First-principles data

| Crystal | Case | Functional | Remark | Result |
|---|---|---|---|---|
| fluorine substituting for oxygen in amorphous InGaZnO4 with a low density of 5.53 g/cm³ | O site, original bond lengths Ga–O 1.86 Å, Zn–O 1.94 Å, In–O 2.32 and 2.40 Å, EF at the CBM, referenced to ½F2 and ½O2 | HSE06 hybrid DFT | a learned potential made the glass; not checked against measurements; one site in one model | defect formation energy, q = +1 -0.74 eV; defect formation energy, q = -1 0.29 eV |
| adsorbed SiCl4 on a bare β-Si3N4 (10-10) surface | molecular adsorption, coverage 0.76 nm⁻² | r²SCAN+rVV10 | at best metastable, as a reacted form is lower in r2SCAN+rVV10 | adsorbate net charge from Bader analysis 0.04 e; vacuum energy level shift on adsorption -0.88 eV |